Simulation summary

| crystal | space group | system | theory | remark | maximum zone-center phonon frequency (no LO-TO splitting) [cm⁻¹] |
|---|---|---|---|---|---|
| tetragonal TiS2 | P42/mnm, #136 | at 2 GPa | PET-MAD-S 1.6 (machine-learned potential) | without LO-TO splitting | 411 |